α-quartz SiO2 (space group P3221), C on Si's site next to F on O's site, charge 0, spin 1/2, about C1 symmetry, nucleus: O with 1 C at 1.37 Å and 1 Si at 1.64 Å, 1.37 Å from the atom with the most spin | HSE06 | p-projected spin magnetization within the atom's PAW sphere: 0.065 electrons
α-aluminium oxide, O–O complex (O_i–O_i), charge +2, spin 1, about C1 symmetry, nucleus: O with 4 Al at 1.84 to 2.03 Å, 5.64 Å from the atom with the most spin | HSE06 | p-projected spin magnetization within the atom's PAW sphere: 0.058 electrons
β-trisilicon tetranitride (space group P63/m, #176), H–Al complex (H_i–Al_Si), charge -1, spin 1/2, about Cs symmetry, nucleus: N with 3 Si at 1.73 to 1.75 Å, 2.46 Å from the atom with the most spin | HSE06 (remark: this charge is never the stable one) | p-projected spin magnetization within the atom's PAW sphere: 0.029 electrons
HfO2 (space group Pca21), C on O's site, charge +1, spin 1/2, on the O site with 4 Hf at a mean 2.18 Å, about C1 symmetry, nucleus: O with 3 Hf at 2.04 to 2.22 Å, 2.56 Å from the atom with the most spin | HSE06 (remark: the electron may be partly the host's own) | p-projected spin magnetization within the atom's PAW sphere: 0.031 electrons
sinoite (disilicon dinitride oxide), vacant Si site (Va_Si), charge -3, spin 1/2, about C1 symmetry, nucleus: N with 2 Si at 1.63 to 1.64 Å, 2.77 Å from the atom with the most spin | HSE06 | p-projected spin magnetization within the atom's PAW sphere: 0.123 electrons
aluminium nitride, Si at the N position (Si_N), charge +2, spin 3/2, about C3v symmetry, nucleus: N with 4 Al at 1.86 to 1.91 Å, 2.94 Å from the atom with the most spin, mean of 3 alike | HSE06 | p-projected spin magnetization within the atom's PAW sphere: 0.070 electrons